First-principles data

compound & system & method & remark & ground-state intrinsic atomic orbital (IAO) charge on the oxygen atom [e] \\
\hline
polar-oriented GaN with SiO2 overlayers & O atom (bonded to 1 Si at 1.59 Å and 1 Ga at 1.80 Å with an angle of 126°; 4.1 Å from the defect's centre; 0.9 Å into the amorphous SiO2 from the interface at the Ga face (0001) of GaN) at an N vacancy with added O (charge 0; spin moment 1 μB; 1.4 Å into the GaN from the interface at the Ga face (0001) of GaN) in a stack & HSE06 & one small model of the interface & -0.86 \\